Within TM, MgRu₂Sn₂ (space group P4/mbm) is found to have a theoretical band gap of 0.00 eV. Within SCAN, Ni3Ga (space group Pm-3m) is found to have a theoretical band gap of 0.00 eV. Experimentally, it has a band gap of 0 eV (Cu3Au type, a metal, no gap). Within PBEsol, the (100) face of FePPd (space group P4/nmm) (10.8 Å thick layer) is found to have a theoretical band gap of 0.00 eV. Within PBEsol, In5NP3Sb (space group Cm) is found to have a theoretical band gap of 0.00 eV. Within sX-LDA, the (100) face of BaCu₂HfSe₄ (space group I222) (12.6 Å thick layer) is found to have a theoretical band gap of 2.17 eV. ordered In₀.₂₅Ga₀.₇₅Se (space group Cm) was studied in HISS, where its theoretical band gap equals 2.01 eV. Within LDA, the (110) surface of KLiZnTe2 (space group C2/m) (8.3 Å film) is found to have a theoretical band gap of 2.11 eV. Within HSE06, the (100) face of FH₃K₄ (space group I4/mmm) (13.7 Å thick layer) is found to have a theoretical band gap of 3.83 eV.